First-principles data

Formula & Case & Theory & Transition level ε(+2/+1) measured from the VBM [eV] & Transition level ε(+2/+1) measured down from the CBM [eV] & Transition level ε(+1/0) measured from the VBM [eV] & Donor ionization energy (+1/0) [eV] & Acceptor ionization energy (0/-1) [eV] & Transition level ε(0/-1) measured down from the CBM [eV] \\
\hline
hexagonal Y$_2$O$_2$S & V$_{O}$ & r2SCAN with HSE06 band edges & 2.04 & 2.10 & 2.88 & 1.26 & 3.95 & 0.19 \\